DFT results

Si2H6 adsorbed on Si-terminated NiSi2(111) precovered with 15.6 Si per nm² (1.15 nm² cell) was studied in rev-vdW-DF2, where its intramolecular Si–H bond length of the adsorbed species equals 1.50 Å and its internal Si-Si bond length of the adsorbate equals 2.36 Å.

SiHOC(CH₃)(CHC(CH₃)(O)) on Pt(111) was studied in rev-vdW-DF2, where its intramolecular Si–H bond length of the adsorbed species equals 1.49 Å.